Computed values

Compound & Symmetry & Case & Theory & Remark & Result \\
\hline
cubic IrAl & Pm$\bar{3}$m & freestanding 1.05-nm-thick (100)-oriented thin film, 7 atomic layers, both faces Al-terminated, 300 K, current along [010] & PBEsol on rescaled r2SCAN geometries & not checked against measurements & ballistic conductance per width 8.53 G₀/nm; ballistic conductance per cross-sectional area 0.631 ×10¹⁵ S/m²; ratio to the bulk's ballistic conductance per area 1.84; ratio to the bulk's conductivity (at the same constant relaxation time) 1.15; share of the ballistic conductance in the majority spin channel 59 % \\
cubic gold (Au) & Fm$\bar{3}$m & freestanding 4.05-nm-thick (111)-oriented thin film, 17 atomic layers, 300 K, current along [1-21] & DFT (r2SCAN) & not checked against measurements & ballistic conductance per width 43.3 G₀/nm; ballistic conductance per cross-sectional area 0.827 ×10¹⁵ S/m²; ratio to the bulk's ballistic conductance per area 0.956; ratio to the bulk's conductivity (at the same constant relaxation time) 0.946 \\
hexagonal ruthenium (Ru) & P6$_{3}$/mmc & freestanding 1.71-nm-thick (0001)-oriented thin film, 8 atomic layers, with 7.9 O atoms/nm² adsorbed in an ordered layer on the top face, 300 K, current along [11-20] & PBEsol on rescaled r2SCAN geometries & not checked against measurements & ballistic conductance per width (Fermi level shifted by -0.2 eV) 27.4 G₀/nm; ballistic conductance per width (Fermi level shifted by -0.1 eV) 26.7 G₀/nm; ballistic conductance per width (Fermi level shifted by +0.1 eV) 28.6 G₀/nm; ballistic conductance per width (Fermi level shifted by +0.2 eV) 28.9 G₀/nm \\
cubic molybdenum (Mo) & Im$\bar{3}$m & freestanding 0.91-nm-thick (111)-oriented thin film, 10 atomic layers, 300 K, current along [10-1] & RPBE on rescaled r2SCAN geometries & not checked against measurements & ballistic conductance per width (Fermi level shifted by -0.2 eV) 7.80 G₀/nm; ballistic conductance per width (Fermi level shifted by -0.1 eV) 7.33 G₀/nm; ballistic conductance per width (Fermi level shifted by +0.1 eV) 7.14 G₀/nm; ballistic conductance per width (Fermi level shifted by +0.2 eV) 6.66 G₀/nm \\